DFT results

| compound | space group | system | theory | result |
|---|---|---|---|---|
| cubic Sc2O3 | - | interstitial W atom (W_i) | DD-RSH-CAM | nearest-neighbour W–O distance, charge state 0 2.18 Å |
| rhombohedral LaAlO3 | R-3c | substitutional W impurity at the La site (WLa) | r²SCAN | nearest-neighbour W–O distance, charge state +3 1.74 Å; magnitude of the W displacement from its lattice site for defect charge +3 0.64 Å; nearest-neighbour W–O distance, charge state +1 1.99 Å; magnitude of the W displacement from its lattice site for defect charge +1 0.87 Å; nearest-neighbour W–O distance, charge state 0 2.04 Å; magnitude of the W displacement from its lattice site for defect charge 0 0.92 Å |